{"formula": "Cu(P(CH3)3)Cp adsorbed on Al-terminated θ-CuAl2(001) precovered with 16.4 H per nm²", "case": "1.83 nm² cell", "xc": "rev-vdW-DF2", "remark": "may include a further rebuilding of the surface", "shortest bond from adsorbate Cu to surface Al [Å]": 2.42, "shortest bond from adsorbate C to surface Al [Å]": 2.06, "Cu-P bond length within the adsorbate [Å]": 2.30, "longest C-P bond length within the adsorbate [Å]": 1.84, "longest Cu-C bond length within the adsorbate [Å]": 2.33, "longest C-C bond length within the adsorbate [Å]": 1.49}